pyrite-type CoPS
functional: r²SCAN
max. Γ phonon freq. (computed cell): 485.8 cm^-1